Calculated properties

| crystal | space group | system | theory | remark | substitution energy E_sub [eV] |
|---|---|---|---|---|---|
| B20 PtAl | P2_13, No. 198 | substitutional tin on the platinum site (Sn_Pt), 1 in 16 | HSE06 | - | 4.06 |
| cinnabar (HgS) | - | substitutional tungsten on the mercury site (W_Hg), 1 in 12 | LDA | doubtful: it includes the strain energy of another functional's geometry | 1.56 |
| Cu2HgSiS2Te2 | C2, No. 5 | substitutional lead on the copper site (Pb_Cu), 1 in 8 | r2SCAN | doubtful | 0.85 |
| LaPdGeN | P4/nmm, No. 129 | substitutional carbon on the nitrogen site (C_N), 1 in 8 | r2SCAN | - | 2.04 |
| Li8Rh4AlGa3 | P-43m, No. 215 | substitutional mercury on the gallium site (Hg_Ga), 1 in 6 | SCAN | doubtful: it includes the strain energy of another functional's geometry | 1.05 |
| KSnF3 | P2_1/m, No. 11 | substitutional sodium on the potassium site (Na_K), 1 in 6 | r²SCAN+SOC | - | 0.41 |
| Sc4NS | C2/m | P substituting for S, 1 in 6 | MACE-MPA-0 (machine-learned potential) | - | 0.87 |
| Ba2Sr2Ca3 | R-3m, No. 166 | substitutional lanthanum on the calcium site (La_Ca) (next to 3 Ba, 1 Ca and 4 Sr), 1 in 12 | r2SCAN | - | 0.46 |
| Ta2WSnS8 | P1 | P substituting for S (site 4 of 8), 1 in 16 | SOGGA11 | doubtful: it includes the strain energy of another functional's geometry | 0.76 |
| In8N3As5 | Pmm2 | Si substituting for As (site 1 of 3), 1 in 10 | vdW-DF2 | doubtful: it includes the strain energy of another functional's geometry | 1.22 |
| Hf2ZrSe2Te4 | P3m1, No. 156 | substitutional phosphorus on the selenium site (P_Se) (next to 3 Zr), 1 in 8 | HSE06+D3(BJ) | doubtful: it includes the strain energy of another functional's geometry | 1.64 |
| Pt5AlSi | P4/mmm, No. 123 | substitutional gallium on the aluminum site (Ga_Al), 1 in 4 | HSE06 | - | 1.08 |